First-principles data

Crystal, System, Method, Remark, "Common logarithm of the preexponential factor A in s⁻¹ (T = 25 °C, zero-point contribution included)", Intrinsic rate constant at 400 °C with the molecule in place at the bond (log10 of the value in s⁻¹), "log₁₀ of the pseudo-first-order rate constant per bond in s⁻¹, in equilibrium with gas at 1 bar and 400 °C", "Common logarithm of the preexponential factor A in s⁻¹ (T = 400 °C, zero-point contribution included)", Intrinsic rate constant at 900 °C with the molecule in place at the bond (log10 of the value in s⁻¹), "log₁₀ of the pseudo-first-order rate constant per bond in s⁻¹, in equilibrium with gas at 1 bar and 900 °C"
amorphous SiO_x network with stoichiometry x = 1.75 (represented by Si40O70), "reaction Si-Si + H2 → Si-H + H-Si of one molecule with one Si-Si bond, at a 2.37 Å bond chosen for low transition-state and product energies, attacked Si: 3 O + 1 Si, leaving Si: 3 O + 1 Si at 107°, 110° and 112° to the bond", transition-state theory on r2SCAN+rVV10, not checked against measurements; the glass is a bond-switching model; other bonds change too; no tunnelling or back reaction, 9.9, -8.3, -11.4, 9.9, -0.7, -3.8